At the AM05 level, ordered Mg₀.₈Cd₀.₂Se in R3m shows a theoretical band gap of 1.74 eV.

According to PBE, the (110) facet of zincblende Si₀.₅Ge₀.₅ (film thickness: 21.8 Å, termination: H) has a theoretical band gap of 0.80 eV. When Si0.5Ge0.5 (alloy, amorphous) is measured, the optical gap is 1.45 eV (film, hydrogenated a-Si,Ge:H, about 50 at.% Ge, glow discharge, Tauc plot).

According to HSE06@PBE, BaPbAlTaO6 in F-43m has a theoretical band gap of 4.77 eV.

At the HSE06+D3(BJ) level, the (010) facet of CdZn₂SSe₂ in Cm (film 8.1 angstroms in thickness) shows a theoretical band gap of 2.79 eV.

According to HSE06@PBE, orthorhombic ZnGeN2 in Pna21 has a theoretical band gap of 3.00 eV. When it is measured, the band gap is 3.4 eV (photoluminescence).

At the mBJ level, tetragonal thallium indium diselenide shows a theoretical band gap of 1.36 eV. Experimentally, it has a band gap of 1.1 eV.

According to PBE0, ordered AlAs₀.₇₅P₀.₂₅ in P4̄3m has a theoretical band gap of 2.75 eV.

According to r²SCAN+D3(BJ), the (101) facet of Bi₂O₂S (bismuth oxysulfide) in I4/mmm (film 7.3 angstroms in thickness) has a theoretical band gap of 2.41 eV.